DFT results

1. 4H-silicon carbide in P63mc, (Mg_Si–O_C) defect complex, 4H polytype, C(h) and Si(k) sites, q = -1, S = 1/2, symmetry ~Cs: DD-PBE0 on HSE06 geometries net spin on all the C atoms 0.27 electrons, net spin on all the Mg atoms 0.00 electrons, net spin on all the O atoms 0.03 electrons, net spin on all the Si atoms 0.69 electrons
2. cubic diamond (carbon), Mo_C, charge state -1, S = 1/2, approximately D_2d symmetry: r²SCAN on HSE06 geometries net spin on all the C atoms 0.28 electrons, net spin on all the Mo atoms 0.72 electrons
3. HfZrO4 in Pc, C on O's site next to W on Hf's site, polar orthorhombic phase, Hf and Zr in alternate (001) planes, charge -1, spin 1/2, on the O site with 1 Hf and 2 Zr at a mean 2.11 Å, about C1 symmetry: r²SCAN on HSE06 geometries net spin on all the C atoms -0.06 electrons, net spin on all the Hf atoms 0.01 electrons, net spin on all the O atoms 0.21 electrons, net spin on all the W atoms 0.79 electrons, net spin on all the Zr atoms 0.04 electrons
4. β-gallium oxide in C2/m, (C_O–Fe_Ga) defect complex, charge +3, spin 2, on the Ga site with 6 O at a mean 2.00 Å and the O site with 3 Ga at a mean 1.87 Å, about Cs symmetry: PBEsol on HSE06 geometries net spin on all the C atoms 0.00 electrons, net spin on all the Fe atoms 3.44 electrons, net spin on all the Ga atoms 0.09 electrons, net spin on all the O atoms 0.47 electrons
5. HfO2 in Pca21, C on O's site next to Ta on Hf's site, charge 0, spin 1/2, on the O site with 3 Hf at a mean 2.10 Å, about C1 symmetry: DD-PBE0 on HSE06 geometries (remark: this charge is never the stable one; the electron may be partly the host's own) net spin on all the C atoms 0.67 electrons, net spin on all the Hf atoms 0.02 electrons, net spin on all the O atoms 0.23 electrons, net spin on all the Ta atoms 0.08 electrons
6. quartz (silica) in P3221, (C_Si–K_i) defect complex, defect charge 0, electron spin 1/2, point symmetry ~C1: PBEsol on HSE06 geometries net spin on all the C atoms 0.62 electrons, net spin on all the K atoms 0.01 electrons, net spin on all the O atoms 0.34 electrons, net spin on all the Si atoms 0.03 electrons
7. diamond-cubic Ge in Fd-3m, C on Ge's site next to a vacancy of Ge, at the measured lattice, charge -1, spin 1/2, about Cs symmetry: HSE06 hybrid DFT (remark: sensitive to the k-mesh) net spin on all the C atoms 0.62 electrons, net spin on all the Ge atoms 0.38 electrons